Calculated properties

Q: What does r²SCAN+rVV10 give for MoOCl4 on amorphous SiO2 with 4.1 OH/nm² (molecular adsorbate, areal density 0.69 nm⁻²) (remark: this method missed its lab check; one small patch, and a learned potential made the glass; the surface is metastable, as it has a lower form)?
A: The adsorption energy (negative if bound) is -0.96 eV.

Q: What does HSE06-D3//r²SCAN+rVV10 give for CO at the mono-H-terminated Si(111) surface, one H per topmost Si (molecular adsorbate, areal density 0.87 nm⁻²) (remark: not checked against measurements)?
A: The adsorption energy (negative if bound) is -0.11 eV.